DFT results

trigonal Cu2 Ge1 S4 Sr1 in P3221, neutral S monovacancy (site 1 of 2), 24-atom cell, μi = μi(pure element) by HSE (remark: doubtful: it includes the strain energy of another functional's geometry) => defect formation enthalpy ΔHf 2.06 eV
Sn3Ge7Si2 in P3m1, neutral Ge-on-Sn antisite (next to 1 Ge and 3 Sn), 36-atom cell, from the pure elements by HSE (remark: doubtful: it includes the strain energy of another functional's geometry) => defect formation enthalpy ΔHf -0.44 eV
rhombohedral Sn2 Te3 in R-3m, neutral H at an interstitial site, tin-rich, 35 atoms/cell by rVV10 => defect formation enthalpy ΔHf 0.57 eV
rhombohedral Ba2 La2 Ni1 O12 Te2 in R-3, neutral O monovacancy (next to 1 Te), 38-atom cell, μi = μi(pure element) by r²SCAN => defect formation enthalpy ΔHf 2.68 eV